RbMoO3 in Pm-3m
functional: r2SCAN meta-GGA
magnetization M: 0.03 μB per atom

CsMnCrF6 in F-43m
functional: DFT (PBE)
magnetization M: 0.89 μB per atom

marcasite-type manganese diantimonide
functional: r2SCAN meta-GGA
magnetization M: 0.00 μB per atom

Ba2ScAlTe3Se2 in Cmc2_1
functional: r2SCAN+rVV10
magnetization M: 0.00 μB per atom